{"formula": "clean Si(001)-2×1", "case": "reaction SiCl4(g) → SiCl3* + Cl* (dissociative adsorption; the two halves go to the two atoms of one dimer) at whichever two nearby dimer atoms give the lowest path (bare Si and bare Si), 2.36 nm² cell", "xc": "r²SCAN+rVV10", "zero-point correction to the activation barrier (from the adsorbed state) [eV]": 0.00, "zero-point correction to the transition-state energy (relative to the separated reactants) [eV]": 0.01, "zero-point correction to the adsorption energy before reaction [eV]": 0.01, "zero-point correction to the reaction energy (from the separated reactants to the product) [eV]": 0.03}
{"formula": "Ir/InP(110) (single adatom, bare surface)", "case": "not restricted to non-reactive adsorption", "xc": "rev-vdW-DF2", "remark": "the same calculation in r2SCAN+rVV10 missed its lab check; an atom lies within the surface; it reacts with the surface, and a lower structure may well be missing", "binding energy against the free atom (positive if bound) [eV]": 5.53}
{"formula": "a-InGaZnO (In:Ga:Zn = 1:3:6)", "case": "O atom (neighbours Ga at 1.82 Å (which has 4 O), Ga at 1.84 Å (4 O), Zn at 2.12 Å (4 O); 2.24 Å from the defect) at an O vacancy (charge +2; the missing O was bonded to 1 Ga and 3 Zn; nearest metals Zn at 1.9 Å, Zn at 2.4 Å, Ga at 2.8 Å, Zn at 3.0 Å and Zn at 3.1 Å)", "xc": "r²SCAN ΔSCF", "remark": "not checked against measurements; a learned potential made the glass; without the cell's charged background, about 0.2 eV higher per unit of positive charge", "core-level O 1s binding-energy shift (relative to its element's mean in the defect-free film) [eV]": 0.50}
{"formula": "indium gallium zinc oxide", "sg": "P2/m", "case": "Si_Ga–v_Zn pair, Ga and Zn ordered in rows, charge 0, spin 1/2, about C1 symmetry, nucleus: Ga with 4 O at 1.83 to 1.88 Å, 2.45 Å from the atom with the most spin", "xc": "DD-PBE0 on HSE06 geometries", "remark": "this charge is never the stable one; the isotropic part lacks core polarization", "isotropic ⁶⁹Ga hyperfine coupling a [MHz]": -50.9, "axial ⁶⁹Ga hyperfine coupling b (A∥ = a + 2b) [MHz]": 0.94}
{"formula": "OH-terminated amorphous HfO2 (6.7 OH nm⁻²)", "case": "(cyclopentadienyl)tris(dimethylamido)hafnium adsorbed on a full inhibitor layer of 1,3-dimethylimidazol-2-ylidene (bound by IMe + H* → C5H9N2*; 0.8 per nm²), 1.19 nm² supercell", "xc": "transition-state theory on HSE06-D3(BJ)//r²SCAN+rVV10", "remark": "not checked against measurements; it binds more strongly between the inhibitors; one patch of a glass that a learned potential made; with estimated vibrations", "Arrhenius activation energy of molecular desorption (250 °C) [eV]": 1.34, "log10 of the rate constant of molecular desorption in s⁻¹ (150 °C)": 8.1, "log10 of the rate constant of molecular desorption in s⁻¹ (250 °C)": 11.2}
{"formula": "Pca2_1 ZrO2 (110) slab in vacuum (8 cation layers)", "case": "polar c axis, optimized in-plane lattice constants, as-cut surface areas used, unpassivated", "xc": "r²SCAN+rVV10", "remark": "not checked against measurements", "mean bond length of O bound to 2 cations (at the surface) [Å]": 2.01, "mean Bader charge of O bound to 2 cations (at the surface) [e]": -1.26, "mean bond length of O bound to 3 cations (at the surface) [Å]": 2.12, "mean Bader charge of O bound to 3 cations (at the surface) [e]": -1.32}
{"formula": "diamond-cubic Ge", "sg": "Fd-3m", "case": "interstitial H", "xc": "HSE", "remark": "an unsure finite-size correction; spin-orbit coupling matters here, and is left out; this method missed its lab check", "transition level above valence band (+1/-1) [eV]": 0.45, "transition level below conduction band (+1/-1) [eV]": 0.31}
{"formula": "the gas-phase reaction MoCl5 + Si(OCH3)(OSiH3)3 → Mo(OSi(OSiH3)3)Cl4 + CH3Cl", "case": "second reactant: a molecular model of a methoxy group; surface modeled: silica", "xc": "ωB97M-V//ωB97X-D3(BJ)", "remark": "not checked against measurements", "reaction enthalpy at 298 K [kJ/mol]": -78.0, "Gibbs energy of reaction at 100 °C and 1 bar [kJ/mol]": -58.9, "Gibbs energy of reaction at 200 °C and 1 bar [kJ/mol]": -54.2, "Gibbs energy of reaction at 300 °C and 1 bar [kJ/mol]": -49.7, "Gibbs energy of reaction at 400 °C and 1 bar [kJ/mol]": -45.3}
{"formula": "amorphous RuO2 film on Ru(0001) bearing 3.8 OH/nm² (model of the native oxide on Ru)", "case": "reaction MoCl5 → MoCl4* + Cl* at a full inhibitor layer of acetic acid (bound by AcOH + OH* → C2H3O2* + H2O; 3.8 per nm²), 1.57 nm² supercell", "xc": "optB88-vdW//r²SCAN+rVV10", "remark": "not checked against measurements; its electronic state is in doubt; one patch of a glass that a learned potential made; other bonds change too", "transition-state energy (relative to the separated reactants) [eV]": -1.24, "shift of the transition-state energy by the inhibitor (inhibited less uninhibited surface, each at its best site) [eV]": 0.76, "reaction energy (from the separated reactants to the adsorbed products) [eV]": -1.78}
{"formula": "*SiF2 → *SiF + *F on t-WSi2(112) (tetragonal phase, Si-terminated)", "xc": "r²SCAN+rVV10//rev-vdW-DF2", "remark": "the same calculation in rev-vdW-DF2 missed its lab check; the surface itself rearranges", "activation barrier from the adsorbed reactant [eV]": 0.73, "energy of the transition state relative to the gas-phase reactant [eV]": -1.61}
{"formula": "reaction Ru(MeCp)2* + O* → Ru(MeCp)* + cyclo[C(CH3)(O)CHCHCHCH]* on Ru(0001)", "xc": "harmonic transition-state theory on optB88-vdW//rev-vdW-DF2", "remark": "the same calculation in rev-vdW-DF2 missed its lab check on barriers; only an estimate, as no saddle converged", "log10 of the forward rate constant in s⁻¹ (200 °C, per site at unit coverages)": 4.6, "log10 of the forward rate constant in s⁻¹ (300 °C, per site at unit coverages)": 6.1, "log10 of the forward rate constant in s⁻¹ (400 °C, per site at unit coverages)": 7.1, "log10 of the backward rate constant in s⁻¹ (300 °C, per site at unit coverages)": -1.3}
{"formula": "monoclinic gallium sesquioxide", "case": "Cr_Ga, Ga site with 6 O ligands, mean bond length 2.00 Å, net spin moment 2 μB when the charge is +1 and 3 μB when it is 0", "xc": "DD-r²SCAN", "remark": "such values missed their lab check", "vertical emission energy if radiative (electron capture at charge +1) [eV]": 3.00, "vertical photoionization energy (electron release from charge 0) [eV]": 5.05}
{"formula": "the reaction NH2N* → NH2* + N* on Hf/N-terminated HfN(100)", "xc": "harmonic transition-state theory on rev-vdW-DF2", "remark": "this method missed its lab check on barriers; the program warned about an electronic state", "log10 of the forward rate constant in s⁻¹ (200 °C)": 5.7, "log10 of the forward rate constant in s⁻¹ (300 °C)": 7.1, "log10 of the forward rate constant in s⁻¹ (400 °C)": 8.0, "log10 of the backward rate constant in s⁻¹ (300 °C, per site at unit coverages)": -1.9}
{"formula": "β-trisilicon tetranitride", "sg": "P6_3/m", "case": "B_Si–C_N pair, charge -1, spin 1/2, on the N site with 3 Si at a mean 1.73 Å, about Cs symmetry, nucleus: C with 1 B at 1.64 Å and 2 Si at 1.82 Å, part of the defect and with the most spin", "xc": "r²SCAN on HSE06 geometries", "net spin on the atom (in its Voronoi cell) [electrons]": 0.738}
{"formula": "the gas-phase silylation Rh(CH2CHCH2)3 + SiHCl3 → Rh(CH2CHCH2)2(SiCl3) + CH3CHCH2", "xc": "PBE0-D3(BJ)//ωB97X-D3(BJ)", "remark": "not checked against measurements", "reaction enthalpy at 298 K [kJ/mol]": -87.9}
{"formula": "ScF3 bulk phase", "sg": "Pm-3m", "case": "etch reaction ScF3(s) + HCOOH(g) → ScF2(HCOO)(g) + HF(g)", "xc": "r²SCAN+rVV10", "overall reaction energy per atom removed [eV]": 3.38}
{"formula": "gaseous NiCl2(thf)⁺", "case": "in loosely held pieces, cation of: dichloro(tetrahydrofuran)nickel", "xc": "ωB97M-V//ωB97X-D3(BJ)", "remark": "DFT may falsely share the charge between the ion's pieces", "ground-state spin multiplicity": 2}
{"formula": "the reaction BH* → B* + H* on Mo(110)", "xc": "rev-vdW-DF2", "remark": "not checked against measurements", "reaction energy (each species adsorbed separately) [eV]": -0.02}
{"formula": "gas-phase dissociative ionization e⁻ + GaMe(OMe) → GaMe⁺ + OCH3 + 2 e⁻", "xc": "ωB97M-V//ωB97X-D3(BJ)", "remark": "not checked against measurements", "thermochemical threshold energy at 0 K [eV]": 10.01}
{"formula": "Ti2Ni-type Hf2Rh", "case": "r2SCAN-optimized geometry", "xc": "GGA-PBEsol", "ballistic conductance per area (across the (001) plane) [×10¹⁵ S/m²]": 0.318, "ballistic conductance per area (across the (110) plane) [×10¹⁵ S/m²]": 0.347, "ballistic conductance per area (across the (111) plane) [×10¹⁵ S/m²]": 0.361}
{"formula": "GaAl7N8", "sg": "Cm", "case": "W_Ga, alloy with ordered site occupancies", "xc": "HSE", "distance from the W atom to its nearest neighbour, N (charge +3) [Å]": 1.86, "displacement of the W atom from the lattice site (charge +3) [Å]": 0.04, "distance from the W atom to its nearest neighbour, N (charge +2) [Å]": 1.90, "displacement of the W atom from the lattice site (charge +2) [Å]": 0.11, "distance from the W atom to its nearest neighbour, N (charge +1) [Å]": 1.96, "displacement of the W atom from the lattice site (charge +1) [Å]": 0.19}
{"formula": "amorphous oxide of Ga and Zn in the atomic ratio 2:1", "case": "O atom (bonded to 3 Ga; 3.43 Å from the defect) at interstitial H (charge -1; as a hydroxyl; nearest metals Ga at 2.5 Å, Ga at 2.5 Å, Zn at 2.6 Å, Zn at 2.7 Å and Ga at 3.1 Å)", "xc": "HSE06 on r²SCAN geometries", "remark": "such values missed their lab check; a learned potential made the glass; metals trap two of the electrons, and in HSE06 such forms are almost never as stable as charge +1; includes a lasting rearrangement of the glass", "quadrupole coupling C_Q of ¹⁷O [MHz]": 5.16}
{"formula": "Al dangling bond bonded to three N, close to the interface of Si3N4 on polar Al0.25Ga0.75N faces", "case": "0.7 Å into the Al0.25Ga0.75N from interface 1, the metal face, (0001), of Al0.25Ga0.75N against Si3N4, total charge 0, reaction: among the atoms of Al-H + HF, a step that breaks Al-H and N-H and forms H-H", "xc": "HSE", "remark": "one path at one site in one model; not checked against measurements", "reaction energy (final less initial state) [eV]": -0.17}
{"formula": "gas-phase reaction WF6 + Si(NH2)4 → W(NHSi(NH2)3)F5 + HF", "case": "second reactant: a molecular model of an amino group; surface modeled: silicon nitride", "xc": "transition-state theory with Eckart tunneling on PBE0-D3(BJ)//ωB97X-D3(BJ)", "remark": "not checked against measurements; another of the model's groups binds in the highest saddle, which may lie too low", "log10 of the rate constant in cm³ molecule⁻¹ s⁻¹ (100 °C, high-pressure limit)": -23.8, "log10 of the rate constant in cm³ molecule⁻¹ s⁻¹ (200 °C, high-pressure limit)": -22.1, "log10 of the rate constant in cm³ molecule⁻¹ s⁻¹ (300 °C, high-pressure limit)": -20.9, "log10 of the rate constant in cm³ molecule⁻¹ s⁻¹ (400 °C, high-pressure limit)": -20.1}